Calculated properties

HSE06 on r2SCAN geometries gives an O atom (bonded to 1 In and 2 Ga; 2.97 Å from the defect) at an O vacancy holding two H (charge +2; as one H on metal and a hydroxyl; the missing O was bonded to 1 In, 2 Ga and 1 Zn; nearest metals Ga at 1.7 Å, Ga at 2.2 Å, In at 2.4 Å, Zn at 2.5 Å and Zn at 3.6 Å) in amorphous In-Ga-Zn-O (In:Ga:Zn = 1:2:1) (remark: such values missed their lab check; a learned potential made the glass) a ¹⁷O quadrupolar coupling constant C_Q of 6.37 MHz.
r2SCAN with spin–orbit coupling + Boltzmann transport with a constant mean free path gives W$_2$As$_3$ (C2/m) (r2SCAN-optimized geometry with lattice parameters b < c < a) (remark: not checked against measurements) a transverse orbital magnetoresistance ratio averaged over three axes for field times mean free path of 100 T nm of 1.7 %, a transverse orbital magnetoresistance ratio averaged over three axes for field times mean free path of 1000 T nm of 71 %, a longitudinal Lorentz-force magnetoresistance Δρ/ρ$_0$ (three-axis mean, B × mean free path = 100 T nm) of 0.84 % and a longitudinal Lorentz-force magnetoresistance Δρ/ρ$_0$ (three-axis mean, B × mean free path = 1000 T nm) of 26 %.
r2SCAN+rVV10 predicts that the reaction aniline → NHPh* + H* (by N-H scission, on the surface's metal atoms) on Mo(110) with a (2×1) array of threefold-coordinated O adatoms at a coverage of 0.5 ML (1.12 nm² of surface per supercell) (remark: not checked against measurements) has a ΔE, separated reactants → adsorbed products of -1.77 eV.
ωB97X-D3(BJ) predicts that gaseous GaCl(OMe)⁺ (singlet, cation of: chloro(methoxo)gallium) has a ZPVE of 1.188 eV, a harmonic frequency of the softest vibrational mode of 88 1/cm and a highest harmonic vibrational frequency of 3204 1/cm.
CCSD(T)//ωB97X-D3(BJ) gives the gas-phase dissociation SnH2(OMe) → SnH2 + OCH3 (remark: not checked against measurements) a BDE at 0 K of 2.20 eV.
DD-PBE0 on HSE06 geometries gives F on C's site next to interstitial O in 4H-SiC (P63mc) (4H polytype, charge 0, spin 1/2, on the quasi-cubic site of C, about Cs symmetry, nucleus: Si with 4 C at 1.88 to 1.89 Å, 2.91 Å from the atom with the most spin, mean of 2 alike) (remark: probably depends on the cell's size) a Voronoi spin population of the atom of 0.003 electrons.
HSE06 hybrid DFT gives an O vacancy with added NH near the interface of amorphous HfO2 on amorphous InGaZn4O7 (0.2 Å into the amorphous HfO2 from interface 1) (remark: one site in one model; the passivant doesn't stay bonded at the defect; includes a wider rearrangement of the stack; this method missed its lab check) a Fermi level above the amorphous InGaZn$_4$O$_7$ VBM at which charge states +4 and +3 have equal formation energy of 1.07 eV.
PBE0-D3(BJ)/SMD//B3LYP-D4 with no outer waters predicts that the aqueous conversion of [Zn(P2O7)(H2O)4]²⁻ (octahedral, singlet, ligand bound by 2 phosphoryl O) to [Zn(P2O7)(H2O)3]²⁻ (trigonal bipyramidal, singlet, ligand bound by 2 phosphoryl O) (balanced by liquid water; ligand, in any protonation state: pyrophosphate) (remark: not checked against measurements) has a standard Gibbs energy change at 25 °C of 0.7 kJ/mol.
r2SCAN-D4//ωB97X-D3(BJ) predicts that Cl atom loss from gaseous BF$_2$Cl to form BF$_2$ (remark: not checked against measurements) has a BDE at 0 K of 5.12 eV.
r2SCAN+rVV10 predicts that a single Mo adatom on uncoated GaN(10$\bar{1}$0) (unreacted with the surface) (remark: this method missed its lab check) has an energy gain on adsorption of an isolated atom, E(slab) + E(free atom) − E(adatom/slab) of 2.61 eV.
B2GP-PLYP-D3(BJ)//ωB97X-D3(BJ) gives the gas-phase dissociative ionization e⁻ + GeCl2(NEtMe) → GeCl2 + NEtMe⁺ (rearranged) + 2 e⁻ (remark: not checked against measurements) a thermochemical threshold E$_{th}$(0 K) of 6.47 eV.
DFT (PBEsol) predicts that ZB Al$_{0.75}$Sc$_{0.25}$N containing germanium dopants on 18.8% of cation sites and compensating cation vacancies at a site fraction of 6.25% (stress-free, Al$_{24}$Sc$_{12}$Ge$_9$N$_{48}$ SQS supercell, one configuration) (remark: not checked against measurements) has a unit-cell edge length a of 4.493 Å.
rev-vdW-DF2//r2SCAN+rVV10 predicts that the reaction H* + H* → H2(g) (recombinative desorption) at the two atoms of one dimer (Ge-H and Ge-H) on otherwise clean Si(001)-2×1, with its top three layers of Ge (slab model with a 2.36 nm² lateral cell) (remark: not checked against measurements; other bonds change too; the surface rearranged as it relaxed) has a net reaction energy to the desorbed, separated products of 0.79 eV, a reaction energy with products still adsorbed of 0.72 eV and an energy cost of desorbing the gaseous product from the surface of 0.07 eV.
r2SCAN meta-GGA gives a free-standing wire, 0.57 nm across and running along [110], of RhAl (Pm$\bar{3}$m) (8-atom Al$_4$Rh$_4$ repeat unit) a proportion of bulk bonds up to 3.09 Å long missing from the unrelaxed as-cut structure of 46 % and a fraction of undercoordinated atoms in the ideal bulk-cut structure of 100 %.
HSE06 hybrid DFT predicts that Ru incorporated on the Zn sublattice in B4 ZnO (charge +1, spin 5/2, about C3v symmetry, nucleus: O with 3 Zn at 2.02 Å and 1 Ru at 2.05 Å, 2.05 Å from the atom with the most spin, mean of 4 alike) has a ¹⁷O principal hyperfine coupling constant (smallest in magnitude) of -14.0 MHz, a ¹⁷O principal hyperfine coupling constant (middle by magnitude) of -14.2 MHz, a ¹⁷O A-tensor eigenvalue of largest magnitude of -20.3 MHz and a core-polarisation term of the isotropic ¹⁷O HFCC of 6.89 MHz.
LAK + Landauer transport gives the asymmetric 43.2° grain boundary (5 -8 4)/(-10 -2 1) (Σ35) in fluorite NiSi2 (remark: the same calculation in r2SCAN missed its lab check on pure metals' clean boundaries; a form of nearly equal energy has another resistance) a RA product of 5.25 fΩ m², a mean electron reflection probability for incidence from the (5 $\bar{8}$ 4) grain of 74.2 %, a mean electron reflection probability for incidence from the ($\bar{1}$0 $\bar{2}$ 1) grain of 72.1 % and a Landauer–Büttiker conductance per unit area of 0.1393 ×10¹⁵ S/m².
CCSD(T)//ωB97X-D3(BJ) gives the gas-phase DEA channel V(SH)$_3$ + e⁻ → V(SH)$_2$ + SH⁻ (remark: not checked against measurements; some of this molecule's thresholds have a large triples correction) a thermochemical threshold E$_{th}$(0 K) of 0.72 eV.
optB88-vdW//r2SCAN+rVV10 gives tricarbonyl(trimethylenemethane)ruthenium adsorbed on pristine W(110) (1.13 nm² of surface per supercell) (remark: not checked against measurements; the adsorbed molecule has a nearly broken bond) an energy of molecular adsorption, with negative values meaning bound of -4.94 eV.
vdW-DF2 gives adsorbed GeH$_4$ on bare Al(111) (molecular adsorption, coverage 0.91 nm⁻²) (remark: the same calculation in r2SCAN+rVV10 missed its lab check) an adsorption energy E$_{ads}$ (negative = exothermic) of -0.20 eV.
transition-state theory on PBE0-D3(BJ) predicts that the gas-phase reaction TiCl3(NHEt) → TiHCl3 + HN=CHMe (remark: not checked against measurements; the saddle lies below the separated products) has a log10 of the high-pressure-limit rate constant in s⁻¹ at 200 °C of -8.3, a log10 of the high-pressure-limit rate constant in s⁻¹ at 300 °C of -4.6 and a log10 of the high-pressure-limit rate constant in s⁻¹ at 400 °C of -1.9.
ωB97M-V//ωB97X-D3(BJ) predicts that gaseous Rh(cod) (name: (1,5-cyclooctadiene)rhodium) (remark: not checked against measurements; a ground state's spin is unsure) has an adiabatic electron affinity E$_{ea}$ of 0.02 eV and an E(neutral) − E(anion) at the anion's equilibrium geometry of 0.34 eV.
HSE06 hybrid DFT predicts that interstitial Rh in β-Si3N4 (P63/m) (in its lowest form at each charge) (remark: not checked against measurements) has a minimum eigenvalue of the elastic dipole tensor P(q = -1), electron chemical potential at the VBM (positive for a defect that expands the host) of -0.9 eV, an elastic dipole tensor, middle principal component, q = -1, E$_F$ at VBM, positive if the defect expands the lattice of 0.9 eV and a highest elastic dipole principal value for the defect with charge -1, Fermi level at the top of the valence band (expansion positive) of 13.0 eV.
r2SCAN meta-GGA gives the zinc-blende phase of AlN in which zinc substitution for 18.8% of the cations is compensated by vacancies on 6.25% of the nitrogen sublattice (stress-free, Al$_{39}$Zn$_9$N$_{45}$ SQS supercell, one configuration) (remark: not checked against measurements) a unit-cell edge length a of 4.436 Å.
DD-r2SCAN gives Ge on Si's site next to a vacancy of Si in diamond cubic Si (Fd-3m) (net spin 0 μB at charge 0 and 1 μB at charge -1, in a metastable form at charge -1) (remark: the spin is unsure; a lower electronic state was found; from an extrapolated curve; such barriers missed their lab check, and real ones can be far lower) a classical electron trapping barrier from configuration-coordinate potential energy curves, defect charge 0 before capture of 0.11 eV.